Simulation summary

* interstitial H in amorphous InGaZnO4 (cooled at 3 K/ps), 168-atom sample no. 1, Fermi level at the conduction band minimum, against ½H2: DD-PBE0 (remark: a learned potential made the glass; not checked against measurements; includes a lasting rearrangement of the glass) formation energy of a hydroxyl with two nearby trapped electrons at the most stable site in charge state -1 -0.14 eV
* H_i defect in amorphous Ga-Zn oxide, cation ratio Ga:Zn = 1:1, sample-averaged, Fermi level at the conduction band minimum (n-type limit), ½H2 reference: HSE06 (relaxed in HSE06) (remark: a learned potential made the glass; not checked against measurements) formation energy at the most stable site in charge state +1 -0.40 eV, ΔEf(q = -1) at the lowest-energy site, with q = -1 limited to the hydride 0.04 eV
* interstitial H in amorphous In-Zn oxide (In:Zn = 2:1), 168-atom sample no. 6, Fermi level at the conduction band minimum, against ½H2: HSE06 (relaxed in HSE06) (remark: a learned potential made the glass; not checked against measurements; includes a lasting rearrangement of the glass) formation energy of a hydroxyl with two nearby trapped electrons at the most stable site in charge state -1 0.40 eV
* oxygen vacancy (V_O) in amorphous gallium zinc oxide with Ga:Zn = 1:5, number of atoms: 150, sample index: 5, Fermi level: CBM, reference: ½O2: DD-PBE0 (remark: a learned potential made the glass; not checked against measurements) formation energy at the most stable site in charge state +2 4.05 eV, formation energy at the most stable site in charge state 0 2.92 eV
* O vacancy in amorphous In–Ga–Zn–O with a cation ratio In:Ga:Zn of 5:1:6, number of atoms: 162, sample index: 3, Fermi level: CBM, reference: ½O2: r2SCAN (remark: a learned potential made the glass; not checked against measurements) formation energy at the most stable site in charge state +2 1.18 eV
* H at an interstitial site in amorphous In-Ga-Zn oxide (In:Ga:Zn = 2:2:1 at. ratio), number of atoms: 168, sample index: 3, Fermi level: CBM, reference: ½H2: HISS (remark: a learned potential made the glass; not checked against measurements) formation energy at the most stable site in charge state +1 -0.65 eV, ΔEf(q = -1) at the lowest-energy site, with q = -1 limited to the hydride 0.42 eV
* H at an interstitial site in amorphous In-Ga-Zn oxide (In:Ga:Zn = 1:2:1 at. ratio), number of atoms: 171, sample index: 6, Fermi level: CBM, reference: ½H2: r2SCAN (remark: a learned potential made the glass; not checked against measurements; includes a lasting rearrangement of the glass) formation energy of a hydroxyl with two nearby trapped electrons at the most stable site in charge state -1 0.29 eV
* interstitial H in amorphous In-Ga-Zn oxide (In:Ga:Zn = 3:2:1), 174-atom sample no. 5, Fermi level at the conduction band minimum, against ½H2: HSE06 (remark: a learned potential made the glass; not checked against measurements; includes a lasting rearrangement of the glass) formation energy of a hydroxyl with two nearby trapped electrons at the most stable site in charge state -1 0.15 eV